Crystal & Case & Method & Remark & Surface reaction energy ΔE, each adsorbate in its own cell [eV] \\
\hline
reaction O2* → 2 O* on Ru(0001) precovered with 1.3 chd per nm² & 1.59 nm² cell, chd: 1,3-cyclohexadiene & RPBE//rev-vdW-DF2 & not checked against measurements; an adsorbed state may be short-lived; the search may have missed a lower arrangement of the layer & -3.61 \\
the reaction MoF5* + B* → MoF4* + BF* on Mo(110) & - & r2SCAN+rVV10//rev-vdW-DF2 & this method puts whole depositions too far uphill & -0.80 \\